First-principles data

At the LDA level, AuBi3 (space group #225) shows a cell volume per atom of 26.1 Å3/atom.

At the GGA-PBE level, Mg2AuCu3 (space group #166) (+1.5% biaxial strain in the (0001) plane) shows a lattice parameter a of 5.074 Å, a c lattice constant of 12.93 Å, a crystal density of 7.537 g cm⁻³, an average nearest-neighbor distance of 2.697 Å, a minimum first-shell distance around Au of 2.606 Å and a longest Au–neighbour distance in the first coordination sphere of 2.982 Å.